| Crystal | Symmetry | Case | Method | Remark | Result |
|---|---|---|---|---|---|
| model SiOCH: methylated a-SiO2, 2.8 Si-CH3 nm⁻², 1.4 OH nm⁻² | - | reaction O-H* + AlMe2(OiPr) → O-AlMe2* + iPrOH (AlMe2(OiPr) = isopropoxodimethylaluminium), 10 Pa gas pressure, 1.45 nm² cell | transition-state theory on ωB97M-V//r²SCAN+rVV10 | not checked against measurements; an upper limit; one patch of a glass that a learned potential made; the slab may have a lower form | −k_B d ln k_des/d(1/T) of the gaseous product at 250 °C 1.34 eV; log10 of the rate coefficient for desorption of the gaseous product in s⁻¹ at 250 °C 5.2 |
| O2/hydroxylated β-Ga2O3(010) with terminal and bridging OH coverages of 5.8 and 5.8 nm⁻² respectively | - | undissociated, 0.73 molecules/nm² | r²SCAN+rVV10 | - | surface distortion energy 0.00 eV; molecular deformation energy on adsorption 0.00 eV; interaction energy between the distorted adsorbate and distorted surface -0.22 eV; adsorption energy contribution from nonlocal vdW correlation -0.13 eV; zero-point energy change upon adsorption (ΔZPE) 0.02 eV; ω_max of the adsorbate (harmonic) 1611 cm⁻¹ |
| V_O defect in amorphous InGaZnO4 with a low density of 4.75 g/cm³ | - | number of atoms: 168, sample index: 4 | DD-PBE0 + transition-state theory with r²SCAN prefactors | a learned potential made the glass; not checked against measurements; corrected for the glass's own relaxation | log₁₀ D_q (cm² s⁻¹), q = +2, at 100 °C -22.2; log₁₀ D_q (cm² s⁻¹), q = +2, at 200 °C -17.7; log₁₀ D_q (cm² s⁻¹), q = +2, at 300 °C -14.8; log₁₀ D_q (cm² s⁻¹), q = +2, at 400 °C -12.8 |
| vacant Si site near the boundary between Si3N4 and a Si(001) substrate | - | 9.3 Å into Si from interface 2, 4-fold Si-coordinated site | HSE06 | one site in one model; a nearby site is lower; a lower state of another sort isn't counted; this method missed its lab check | thermodynamic charge-state transition energy (+2/+1) from the top of the silicon valence band 0.00 eV; (+2/+1) charge transition level below the CBM of Si 1.12 eV; +2/+1 CTL referenced to the VBM of amorphous Si3N4 1.37 eV; (+2/+1) charge transition level below the CBM of amorphous Si3N4 3.07 eV; thermodynamic charge-state transition energy (+1/0) from the top of the silicon valence band 0.13 eV; (+1/0) charge transition level below the CBM of Si 1.00 eV |
| a free-standing (001) film of 6 cation layers cut from polar orthorhombic (Pca21) ZrO2 | - | polar axis c, 1×2 cell, with 2 × (OH⁻ added on the positive face and H⁺ added on the negative face) per 53 Å² cell | one-shot HSE06 on r²SCAN+rVV10 orbitals and geometries | not checked against measurements | surface energy γ (mean of both faces, relative to the crystal and free H2O at 0 K) 1.09 J m-2; E − E_ref (ref.: bulk monoclinic P21/c with isolated H2O at 0 K) 363.9 meV per cation; bulk energy difference ΔE, parent phase minus monoclinic (P21/c) phase 62.4 meV per cation |
| alpha-germanium monotelluride | - | As_{i} | r²SCAN+rVV10 | - | d_min(As–Te), q = +1 2.48 Å; d_min(As–Te), q = 0 2.48 Å; d_min(As–Te), q = -1 2.48 Å |
| CH3C(CH3)OH* on Ni(111) | - | - | rev-vdW-DF2 | - | net Bader charge of the adsorbate -0.12 e; work function change upon adsorption at one adsorbate per 0.85 nm² -0.88 eV; ω_max of the adsorbate (harmonic) 3497 cm⁻¹ |
| nickel monosilicide (NiSi) | Pnma | Co_{Ni} | RPBE on r²SCAN geometries | not checked against measurements | solution energy of Co relative to bulk Co and bulk Ni -0.17 eV |
| β-silicon nitride | - | Ta_{i}, charge +1, spin 1, about S6 symmetry, nucleus: Si with 4 N at 1.72 to 1.76 Å, 3.48 Å from the atom with the most spin, mean of 6 alike | PBEsol on HSE06 geometries | the isotropic part lacks core polarization | isotropic ²⁹Si hyperfine parameter A_iso -8.01 MHz; silicon-29 dipolar hyperfine coupling constant (A∥ − A_iso)/2 -0.42 MHz |
| ordered Hf0.5Zr0.5O2 | Pc | (F_{O} + V_{O}) complex, polar orthorhombic phase, Hf and Zr in alternate (001) planes, charge 0, spin 1/2, on the O site with 2 Hf and 1 Zr at a mean 2.11 Å and the O site with 2 Hf and 2 Zr at a mean 2.19 Å, about C1 symmetry, nucleus: Hf with 6 O at 2.07 to 2.38 Å, 3.27 Å from the atom with the most spin | HSE06 | hardly checked against measurements for such a metal; the orbital term is left out, and may be large; the isotropic part lacks core polarization | ¹⁷⁷Hf principal hyperfine coupling constant (smallest in magnitude) 1.80 MHz; ¹⁷⁷Hf principal hyperfine coupling constant (middle by magnitude) -7.60 MHz; ¹⁷⁷Hf A-tensor eigenvalue of largest magnitude -9.67 MHz |
| the reaction Hf(NH3)* → Hf(NH2)* + H* on Hf/N-terminated HfN(100) | - | - | r²SCAN+rVV10//rev-vdW-DF2 | this method puts whole depositions too far uphill; the program warned about an electronic state | ΔE_r (each adsorbed species calculated separately) -1.64 eV |
| Σ11 (113) symmetrical tilt grain boundary with a [1-10] tilt axis in body-centered cubic tantalum | - | - | r2SCAN | - | largest interstitial site radius, taken to the nearest atomic centre rather than the atom's surface 2.19 Å |